When cubic Ca1 Ge1 La1 Zn1 (F-43m) is calculated with r2SCAN, the unscreened intraband plasma energy is 4.31 eV, the lowest volume plasmon energy E_p is 8.54 eV, the solar absorptance α_s (opaque) is 44 %, the T_vis of a 10 nm film is 21 % and the average interband dielectric loss factor ε″ over the 800–2500 nm band is 19. When tetragonal Cu8 Sc1 (I4/mmm) is calculated with r2SCAN, the unscreened intraband plasma energy is 5.23 eV, the minimum unscreened plasma energy over polarizations is 4.76 eV, the lowest volume plasmon energy E_p is 11.59 eV, the Q_LSP (−ε′/ε″) at 633 nm is 0.89, the solar absorptance α_s (opaque) is 31 % and the T_vis of a 10 nm film is 38 %. When cubic Cu6 Sc12 Sn1 (Im-3) is calculated with r2SCAN, the unscreened intraband plasma energy is 1.80 eV, the lowest volume plasmon energy E_p is 13.20 eV, the Q_LSP (−ε′/ε″) at 633 nm is 0.24, the solar absorptance α_s (opaque) is 43 %, the T_vis of a 10 nm film is 27 % and the average interband dielectric loss factor ε″ over the 800–2500 nm band is 39. When tetragonal Ga12 Sc3 Ti1 (P4/mmm) is calculated with r2SCAN, the unscreened intraband plasma energy is 5.78 eV, the minimum unscreened plasma energy over polarizations is 5.63 eV, the lowest volume plasmon energy E_p is 14.76 eV, the Q_LSP (−ε′/ε″) at 633 nm is 0.08, the solar absorptance α_s (opaque) is 33 % and the T_vis of a 10 nm film is 12 %. We ran r2SCAN on hexagonal As1 Ca1 Rh6 Sb3 (P-6m2) and found that its unscreened intraband plasma energy is 3.07 eV, its lowest volume plasmon energy E_p is 18.57 eV, its solar absorptance α_s (opaque) is 48 %, its T_vis of a 10 nm film is 21 %, its width of the hyperbolic region is 0.00 eV and its average interband dielectric loss factor ε″ over the 800–2500 nm band is 24. We ran r2SCAN on trigonal Al2 Ni2 Si1 (P-3m1) and found that its unscreened intraband plasma energy is 5.46 eV, its minimum unscreened plasma energy over polarizations is 3.77 eV, its lowest volume plasmon energy E_p is 18.78 eV, its solar absorptance α_s (opaque) is 47 %, its T_vis of a 10 nm film is 28 % and its width of the hyperbolic region is 0.00 eV. We ran r2SCAN on orthorhombic Cs1 F7 Pb2 (Cmmm) and found that its unscreened intraband plasma energy is 2.43 eV, its minimum unscreened plasma energy over polarizations is 1.59 eV, its lowest volume plasmon energy E_p is 2.02 eV, its interband absorption onset energy is 4.64 eV, its above-plasmon transparency window width is 2.62 eV and its solar absorptance α_s (opaque) is 68 %. When hexagonal Fe3 Ge2 Sn1 (P6/mmm) is calculated with r2SCAN, the unscreened intraband plasma energy is 2.35 eV, the minimum unscreened plasma energy over polarizations is 1.96 eV, the lowest volume plasmon energy E_p is 17.50 eV, the solar absorptance α_s (opaque) is 45 %, the T_vis of a 10 nm film is 26 % and the width of the hyperbolic region is 0.00 eV. We ran r2SCAN on tetragonal Au2 P1 Sr1 (I-4m2) and found that its unscreened intraband plasma energy is 3.31 eV, its minimum unscreened plasma energy over polarizations is 2.82 eV, its lowest volume plasmon energy E_p is 8.80 eV, its solar absorptance α_s (opaque) is 63 %, its T_vis of a 10 nm film is 53 % and its width of the hyperbolic region is 0.00 eV. We ran r2SCAN on cubic Fe1 Si1 V6 (Pm-3) and found that its unscreened intraband plasma energy is 2.71 eV, its lowest volume plasmon energy E_p is 20.12 eV, its Q_LSP (−ε′/ε″) at 633 nm is 0.19, its solar absorptance α_s (opaque) is 33 %, its T_vis of a 10 nm film is 14 % and its average interband dielectric loss factor ε″ over the 800–2500 nm band is 69. We ran r2SCAN on monoclinic As6 Ge6 Na1 (C2/m) and found that its unscreened intraband plasma energy is 2.50 eV, its minimum unscreened plasma energy over polarizations is 1.74 eV, its lowest volume plasmon energy E_p is 16.33 eV, its solar absorptance α_s (opaque) is 65 %, its T_vis of a 10 nm film is 45 % and its width of the hyperbolic region is 0.00 eV. We ran r2SCAN on monoclinic Ag1 Ba2 Pd2 (C2/c) and found that its unscreened intraband plasma energy is 2.54 eV, its minimum unscreened plasma energy over polarizations is 1.98 eV, its lowest volume plasmon energy E_p is 7.27 eV, its solar absorptance α_s (opaque) is 52 %, its T_vis of a 10 nm film is 37 % and its width of the hyperbolic region is 0.00 eV. When monoclinic Mg2 Pt2 Zn3 (C2/m) is calculated with r2SCAN, the unscreened intraband plasma energy is 6.78 eV, the minimum unscreened plasma energy over polarizations is 5.82 eV, the lowest volume plasmon energy E_p is 11.79 eV, the Q_LSP (−ε′/ε″) at 633 nm is 1.6, the solar absorptance α_s (opaque) is 23 % and the T_vis of a 10 nm film is 38 %. We ran r²SCAN+rVV10 on monoclinic Ir1 Pd2 Te6 (C2/m) and found that its unscreened intraband plasma energy is 3.08 eV, its minimum unscreened plasma energy over polarizations is 1.75 eV, its lowest volume plasmon energy E_p is 17.90 eV, its Q_LSP (−ε′/ε″) at 633 nm is 0.12, its solar absorptance α_s (opaque) is 47 % and its T_vis of a 10 nm film is 32 %. When ScC (Pnma) is calculated with r2SCAN, the unscreened intraband plasma energy is 1.95 eV, the minimum unscreened plasma energy over polarizations is 1.48 eV, the lowest volume plasmon energy E_p is 10.10 eV, the solar absorptance α_s (opaque) is 65 %, the T_vis of a 10 nm film is 52 % and the width of the hyperbolic region is 0.00 eV. When rhombohedral Au6 Rh1 Zn12 (R-3m) is calculated with r2SCAN, the unscreened intraband plasma energy is 4.75 eV, the minimum unscreened plasma energy over polarizations is 3.68 eV, the lowest volume plasmon energy E_p is 11.36 eV, the Q_LSP (−ε′/ε″) at 633 nm is 0.39, the solar absorptance α_s (opaque) is 30 % and the T_vis of a 10 nm film is 16 %. We ran r2SCAN on rhombohedral Ag1 Pd2 Y4 (R-3m) and found that its unscreened intraband plasma energy is 3.72 eV, its minimum unscreened plasma energy over polarizations is 3.65 eV, its lowest volume plasmon energy E_p is 11.18 eV, its Q_LSP (−ε′/ε″) at 633 nm is 0.55, its solar absorptance α_s (opaque) is 40 % and its T_vis of a 10 nm film is 51 %. We ran r2SCAN on tetragonal In3 Pt4 Si1 Y2 (P-4m2) and found that its unscreened intraband plasma energy is 3.95 eV, its minimum unscreened plasma energy over polarizations is 2.30 eV, its lowest volume plasmon energy E_p is 13.45 eV, its Q_LSP (−ε′/ε″) at 633 nm is 0.34, its solar absorptance α_s (opaque) is 41 % and its T_vis of a 10 nm film is 32 %. We ran r2SCAN on SrAu2Sn2 (P4/nmm) and found that its unscreened intraband plasma energy is 5.24 eV, its minimum unscreened plasma energy over polarizations is 4.44 eV, its lowest volume plasmon energy E_p is 11.90 eV, its Q_LSP (−ε′/ε″) at 633 nm is 0.40, its solar absorptance α_s (opaque) is 37 % and its T_vis of a 10 nm film is 35 %. We ran r2SCAN on orthorhombic Ir3 Si5 Y2 (Ibam) and found that its unscreened intraband plasma energy is 2.57 eV, its minimum unscreened plasma energy over polarizations is 2.31 eV, its lowest volume plasmon energy E_p is 20.15 eV, its solar absorptance α_s (opaque) is 51 %, its T_vis of a 10 nm film is 37 % and its width of the hyperbolic region is 0.00 eV. When tetragonal Sc1 Y1 Zn6 (P4/mmm) is calculated with r2SCAN, the unscreened intraband plasma energy is 5.56 eV, the lowest volume plasmon energy E_p is 13.67 eV, the solar absorptance α_s (opaque) is 44 %, the T_vis of a 10 nm film is 19 %, the width of the hyperbolic region is 0.00 eV and the average interband dielectric loss factor ε″ over the 800–2500 nm band is 11. We ran r2SCAN on Sc8Ag (I4/mmm) and found that its unscreened intraband plasma energy is 2.16 eV, its minimum unscreened plasma energy over polarizations is 1.54 eV, its lowest volume plasmon energy E_p is 12.27 eV, its Q_LSP (−ε′/ε″) at 633 nm is 0.13, its solar absorptance α_s (opaque) is 47 % and its T_vis of a 10 nm film is 35 %. When MgAu8 (I4/mmm) is calculated with r2SCAN, the unscreened intraband plasma energy is 7.53 eV, the minimum unscreened plasma energy over polarizations is 7.42 eV, the Q_LSP (−ε′/ε″) at 633 nm is 3.3, the solar absorptance α_s (opaque) is 21 %, the T_vis of a 10 nm film is 56 % and the width of the hyperbolic region is 0.00 eV. We ran r2SCAN on hexagonal Ca2 Ir3 Ta1 (P6_3/mmc) and found that its unscreened intraband plasma energy is 4.04 eV, its minimum unscreened plasma energy over polarizations is 3.56 eV, its lowest volume plasmon energy E_p is 13.53 eV, its solar absorptance α_s (opaque) is 43 %, its T_vis of a 10 nm film is 23 % and its width of the hyperbolic region is 0.00 eV. We ran r2SCAN on tetragonal Ag1 Au4 La2 Zn3 (P-4m2) and found that its unscreened intraband plasma energy is 4.73 eV, its minimum unscreened plasma energy over polarizations is 4.00 eV, its lowest volume plasmon energy E_p is 10.44 eV, its Q_LSP (−ε′/ε″) at 633 nm is 0.91, its solar absorptance α_s (opaque) is 30 % and its T_vis of a 10 nm film is 40 %. We ran r2SCAN on Ca3LaPt2 (Pmc21) and found that its unscreened intraband plasma energy is 2.08 eV, its minimum unscreened plasma energy over polarizations is 1.87 eV, its lowest volume plasmon energy E_p is 10.45 eV, its Q_LSP (−ε′/ε″) at 633 nm is 0.65, its solar absorptance α_s (opaque) is 43 % and its T_vis of a 10 nm film is 44 %. We ran r2SCAN on tetragonal Ca4 Pd3 Rh1 (P4/mmm) and found that its unscreened intraband plasma energy is 4.15 eV, its minimum unscreened plasma energy over polarizations is 4.02 eV, its lowest volume plasmon energy E_p is 9.85 eV, its Q_LSP (−ε′/ε″) at 633 nm is 1.2, its solar absorptance α_s (opaque) is 32 % and its T_vis of a 10 nm film is 45 %. When orthorhombic Ga1 La1 Si1 (Pmma) is calculated with r2SCAN, the unscreened intraband plasma energy is 3.11 eV, the minimum unscreened plasma energy over polarizations is 2.20 eV, the lowest volume plasmon energy E_p is 13.34 eV, the Q_LSP (−ε′/ε″) at 633 nm is 0.11, the solar absorptance α_s (opaque) is 44 % and the T_vis of a 10 nm film is 29 %. We ran r2SCAN on tetragonal Bi3 Ga1 Zr2 (P-4m2) and found that its unscreened intraband plasma energy is 3.80 eV, its minimum unscreened plasma energy over polarizations is 2.08 eV, its lowest volume plasmon energy E_p is 16.01 eV, its solar absorptance α_s (opaque) is 47 %, its T_vis of a 10 nm film is 18 % and its width of the hyperbolic region is 0.00 eV. When orthorhombic Ba1 Ga4 Ni1 (Pmma) is calculated with r2SCAN, the unscreened intraband plasma energy is 4.12 eV, the minimum unscreened plasma energy over polarizations is 3.69 eV, the lowest volume plasmon energy E_p is 12.24 eV, the solar absorptance α_s (opaque) is 42 %, the T_vis of a 10 nm film is 20 % and the width of the hyperbolic region is 0.00 eV. When orthorhombic Ge3 In3 Y2 (Pmmm) is calculated with r2SCAN, the unscreened intraband plasma energy is 6.67 eV, the minimum unscreened plasma energy over polarizations is 6.28 eV, the lowest volume plasmon energy E_p is 13.64 eV, the Q_LSP (−ε′/ε″) at 633 nm is 0.64, the solar absorptance α_s (opaque) is 26 % and the T_vis of a 10 nm film is 18 %. We ran r2SCAN on rhombohedral B1 La2 Mg1 Pt6 (R-3m) and found that its unscreened intraband plasma energy is 2.88 eV, its minimum unscreened plasma energy over polarizations is 1.74 eV, its lowest volume plasmon energy E_p is 12.67 eV, its solar absorptance α_s (opaque) is 48 %, its T_vis of a 10 nm film is 23 % and its width of the hyperbolic region is 0.00 eV.